| Formula | Space group | Theory | Calculated widest gap near the Fermi level [eV] | Calculated gap between filled and empty levels [eV] |
|---|---|---|---|---|
| TiSrBaSe4 | P2_1/m | hybrid DFT (HSE06) | 2.641 | 2.641 |